{"formula": "CdAs2O6", "sg": "P-31m", "case": "(11-20) surface, 7.3 Å film", "xc": "GGA-PBEsol", "surface energy γ [J/m²]": 1.14}
{"formula": "Sn2ZnPt", "sg": "P-3m1", "case": "iron dopant on a platinum site, 1/9 substitution", "xc": "MACE-MPA-0 (machine-learned potential)", "substitution energy E_sub [eV]": 1.64}